At the r2SCAN+rVV10 level, polar orthorhombic (Pca21) Hf0.5Zr0.5O2 ((101) film at 0% biaxial strain, one quasi-random Hf16Zr16O64 cell) shows an effective coordination number of Hf of 6.8, a mean bond length of Hf of 2.133 Å, an effective coordination number of Zr of 6.8, a mean bond length of Zr of 2.145 Å, an effective coordination number of O of 3.4 and a mean bond length of O of 2.138 Å. According to r2SCAN+rVV10, monoclinic (P21/c) Hf0.5Zr0.5O2 with N on 9.38% of the anion sites and compensating vacancies on 4.69% of the O sites (stress-free, one quasi-random Hf16Zr16O55N6 cell) has an effective coordination number of Hf of 6.5, a mean bond length of Hf of 2.127 Å, an effective coordination number of Zr of 6.4, a mean bond length of Zr of 2.139 Å, an effective coordination number of O of 3.4 and a mean bond length of O of 2.134 Å. According to r2SCAN+rVV10, antipolar orthorhombic (Pbca) Hf0.75Zr0.25O2 with uncompensated vacancies on 3.12% of the O sites (stress-free, one quasi-random Hf24Zr8O62 cell) has an effective coordination number of Hf of 6.7, a mean bond length of Hf of 2.132 Å, an effective coordination number of Zr of 6.2, a mean bond length of Zr of 2.141 Å, an effective coordination number of O of 3.4 and a mean bond length of O of 2.132 Å. According to r2SCAN+rVV10, substoichiometric polar Pca2_1 HfO2 with uncompensated oxygen vacancies occupying 3.12% of the O sublattice (constrained to polar-phase (111) (ε_biaxial = -2%), own most stable orientation, Hf32O62 per cell) has an effective coordination number of Hf of 6.6, a mean bond length of Hf of 2.114 Å, an effective coordination number of O of 3.4 and a mean bond length of O of 2.113 Å. According to r2SCAN+rVV10, (Mg, Hf) co-doped layered hexagonal Al0.67Sc0.33N with 2.08% Mg and 2.08% Hf on the cation sites, layers held flat (zero pressure, one Al30Sc16HfMgN48 SQS) has an effective coordination number of Hf of 4.9, a mean bond length of Hf of 2.091 Å, an effective coordination number of N of 4.6 and a mean bond length of N of 2.020 Å. According to r2SCAN+rVV10, HfO2 in space group Pca2₁ (No. 29) (pinned to the (011) surface mesh of the polar phase at -2% biaxial strain, own lowest-energy film orientation) has an effective coordination number of Hf of 6.8, a mean bond length of Hf of 2.119 Å, an effective coordination number of O of 3.4 and a mean bond length of O of 2.117 Å. According to r2SCAN+rVV10, a rutile-based superlattice of TiO2 and HfO2 layered parallel to the (101) plane (Pc phase at zero stress, repeating sequence of 1 and 1 cation layers) (remark: not checked against measurements) has an effective coordination number of Hf of 6, a largest displacement of Hf from its ideal site of 0.02 Å and a largest displacement of O from its ideal site of 0.10 Å. At the r2SCAN+rVV10 level, perovskite SrHfO3 ((001) film at +1% biaxial strain, space group Pnma) (remark: not checked against measurements) shows an effective coordination number of Hf of 6, a largest displacement of Hf from its ideal site of 0.00 Å and a largest displacement of O from its ideal site of 0.43 Å. At the r2SCAN+rVV10 level, the 8-formula-unit perovskite SrHfO3 cell containing 1 Sr in place of Hf and 1 vacant O site (most stable configuration found, fully relaxed cell, P1 symmetry) (remark: not checked against measurements) shows an effective coordination number of Hf of 5.7, a largest displacement of Hf from its ideal site of 0.22 Å and a largest displacement of O from its ideal site of 0.70 Å. According to r2SCAN+rVV10, RP Ca4Hf3O10 (sp. gr. P21/c, zero applied stress) (remark: not checked against measurements; the Ruddlesden-Popper cell can't hold tilts that may lower it) has an effective coordination number of Hf of 6, a largest displacement of Hf from its ideal site of 0.14 Å and a largest displacement of O from its ideal site of 0.65 Å. At the r2SCAN+rVV10 level, RP Ba3Hf2O7 (sp. gr. I4/mmm, zero applied stress) (remark: not checked against measurements) shows an effective coordination number of Hf of 6, a largest displacement of Hf from its ideal site of 0.03 Å and a largest displacement of O from its ideal site of 0.03 Å. At the r2SCAN+rVV10 level, perovskite SrHfO3 with 1 Sc substituting for Hf and 1 H interstitial per 8 formula units (most stable configuration found, fully relaxed cell, P1 symmetry) (remark: not checked against measurements) shows an effective coordination number of Hf of 6, a largest displacement of Hf from its ideal site of 0.11 Å, a mean bond length of Sc of 2.087 Å, a shortest bond of Sc of 1.995 Å, an effective coordination number of Sc of 5.8 and a largest displacement of Sc from its ideal site of 0.16 Å. At the r2SCAN+rVV10 level, perovskite SrTiO3 with 1 Hf for Ti in 4 formula units ((110) film clamped to the lattice of SrRuO3, space group P1) (remark: not checked against measurements; for one orientation of the dopants) shows an effective coordination number of Hf of 6, a largest displacement of Hf from its ideal site of 0.03 Å, a mean bond length of Ti of 1.947 Å, a shortest bond of Ti of 1.885 Å, an effective coordination number of Ti of 5.8 and a largest displacement of Ti from its ideal site of 0.10 Å.